compound; theory; remark; Seebeck coefficient at room temperature [μV/K]
amorphous Zr53B25Nb22; DFT (r2SCAN); "a learned potential made the glass; not converged"; 2.6
amorphous Zr62Cu38; DFT (r2SCAN); "a learned potential made the glass; not converged"; 0.4
amorphous W–Pt–P (74 at.% W, 8 at.% Pt and 18 at.% P); DFT (r2SCAN); "a learned potential made the glass; not converged"; -1.7
amorphous tantalum-phosphorus (80 at.% Ta and 20 at.% P); DFT (r2SCAN); "a learned potential made the glass; not converged"; -0.4
amorphous Zr–Ta (66 at.% Zr and 34 at.% Ta); DFT (r2SCAN); "a learned potential made the glass; some cells are partly ordered; not converged"; 3.3
amorphous Zr–Ca–Ti–P (51 at.% Zr, 28 at.% Ca, 16 at.% Ti and 5 at.% P); DFT (r2SCAN); "a learned potential made the glass; the alloy has partly unmixed; not converged"; 0.0
amorphous tungsten-silicon (90 at.% W and 10 at.% Si); DFT (r2SCAN); "a learned potential made the glass; some cells are partly ordered; not converged"; 1.3
amorphous W60B40; DFT (r2SCAN); "a learned potential made the glass; not converged"; 2.0
amorphous Zr–Cu–Al (54 at.% Zr, 28 at.% Cu and 18 at.% Al); DFT (r2SCAN); "a learned potential made the glass; not converged"; 1.1
amorphous Zr64Si36; DFT (r2SCAN); "a learned potential made the glass; not converged"; 1.3
amorphous W68Si32; DFT (r2SCAN); "a learned potential made the glass; not converged"; -1.1
amorphous Ta75P25; DFT (r2SCAN); "a learned potential made the glass; not converged"; -1.7
amorphous tungsten-silicon (80 at.% W and 20 at.% Si); DFT (r2SCAN); "a learned potential made the glass; not converged"; -0.9
amorphous titanium-zirconium (50 at.% Ti and 50 at.% Zr); DFT (r2SCAN); "a learned potential made the glass; not converged"; 1.8